Crystal & Symmetry & Functional & Remark & c [Å] & experiment \\
\hline
Ni-Cu-Bi compound Ni$_5$CuBi$_2$ & Amm2 & PBE & doubtful & 9.975 & - \\
delafossite PdCoO2 & R-3m & PBEsol & doubtful & 17.63 & a = 2.83, c = 17.743 Å (delafossite) \\